crystal; symmetry; system; functional; remark; result; measured
Ag2Au3(110) surface; P4/m, no. 83; 18.0 Å film; HSE06; -; work function 4.45 eV; -
CrW3B4; Imm2, no. 44; -; PBEsol; without LO-TO splitting; highest zone-center phonon 707 cm-1; -
NiSr2O3Cl(100) surface; P4/nmm, no. 129; 9.5 Å film; HSE06; -; "density of states within about 0.2 eV of the Fermi level 0.063 states/eV per atom; spin polarisation near the Fermi level 99.90 %; largest spin moment on one atom 1.099 μB"; -
tetragonal lead tetroxide; -; -; HSE06; -; "calculated widest gap near the Fermi level 2.069 eV; calculated gap between filled and empty levels 2.069 eV"; band gap 2.25 eV (red lead)
ZnCd4SeTe4(010) surface; Cm, no. 8; 4.5 Å film; r2SCAN; -; electron affinity 3.26 eV; -
Sn2Ni4Ca(101) surface; I4/mcm, no. 140; 10.9 Å film; LDA; -; density of states within about 0.2 eV of the Fermi level 0.720 states/eV per atom; -
rutile-type zirconium oxide; -; -; HSE06; doubtful; electron effective mass 0.79 m_e; -
SnPb2MgSe4; Cmmm, no. 65; -; PBEsol; -; volume 26.1 Å³/atom; -
HfSe; I41md, no. 109; -; r2SCAN+rVV10; -; volume 19.2 Å³/atom; -
CuRh3; I4/mmm, no. 139; -; HSE06; -; density of states within about 0.2 eV of the Fermi level 0.883 states/eV per atom; -
SnCd4S3Te2; Cm, no. 8; neutral vacancy on the cadmium sublattice (V_Cd) (site 4 of 4), 30-atom cell, from the pure elements; PET-OMat-S (machine-learned potential); -; formation energy 0.45 eV; -
lead titanium oxide (PbTiO3); P21/m, no. 11; -; HSE12; -; hole mass (harmonic mean over directions) 1.077 m_e; -